DFT results

[rev-vdW-DF2] acetylacetone (enol) adsorbed on bare θ-TaN(0001), ending in Ta, coverage 1.12 per nm², intact (remark: the surface is metastable, as it has a lower form): closest bonding distance of adsorbate C to surface Ta = 2.18 Å